DFT results

r2SCAN meta-GGA run on Ga4As3P (P-43m), gap: name G₀W₀ from r²SCAN gap 1.805 direct_gap 1.805, wavelength: 589 finished: linear absorption coefficient at a wavelength of 589 nm = 2.83 per μm, calculated Kane energy at the minimum direct band gap = 17.40 eV